Computed values

Calculations on an In atom (bonded to 6 O at 2.04 to 2.61 Å) in amorphous InGaZnO4 of low density (5.53 g/cm³) (defect-free, quenched sample 7) with r²SCAN (remark: such values missed their lab check, which had only other elements; a learned potential made the glass) yield a ¹¹⁵In quadrupolar coupling constant C_Q of 183 MHz and a η (EFG) of 0.82.

With HSE06 on r2SCAN geometries, we obtain for an In atom (bonded to 5 O; 3.53 Å from the defect) at an O vacancy (charge +2; the missing O was bonded to 3 In and 1 Ga; nearest metals In at 2.2 Å, Ga at 2.3 Å, In at 2.3 Å, In at 2.8 Å and Ga at 3.1 Å) in amorphous In-Ga oxide (In:Ga = 3:1) (remark: such values missed their lab check, which had only other elements; a learned potential made the glass) a ¹¹⁵In quadrupolar coupling constant C_Q of -360 MHz.